First-principles data

| Formula | Symmetry | Functional | Volume [A^3/atom] |
|---|---|---|---|
| SnSSe | Cm | PET-OMat-S+D3(BJ) (machine-learned potential) | 24.4 |